Calculated properties

compound & space group & system & functional & D(E) averaged from about 0.2 eV below to about 0.2 eV above E$_F$ [states/eV per atom] & degree of spin polarisation around E$_F$ [%] & maximum local spin moment [μ_B] \\
\hline
FeCu4S4 & I-42m & at 4.5 GPa & DFT (PBEsol) & 0.348 & 75.01 & 2.833 \\